Calculated properties

crystal & symmetry & system & theory & remark & ⁹¹Zr isotropic hyperfine coupling constant [MHz] \\
\hline
monoclinic ZrO2 & P21/c & Ta on Zr's site next to interstitial O, charge 0, spin 1/2, about C1 symmetry, nucleus: Zr with 7 O at 2.06 to 2.30 Å, 3.12 Å from the atom with the most spin & DFT-HSE06 & this charge is never the stable one; the isotropic part is numerically unsure by about 3 MHz; the isotropic part lacks core polarization & 6.39 \\